First-principles data

r2SCAN+D3(BJ) run on GeSbSe₃ in R3̄, #148 finished: bulk modulus = 29 GPa
DFT-PBEsol run on Ca₂F₂Te in I4/mmm, #139 finished: bulk modulus = 59 GPa
MACE-MPA-0 (machine-learned potential) run on CrMoRuZr in P4mm, #99 finished: bulk modulus = 199 GPa
PET-OMat-S+D3(BJ) (machine-learned potential) run on AgAlSnTe₄ in I4̄, #82 finished: bulk modulus = 29 GPa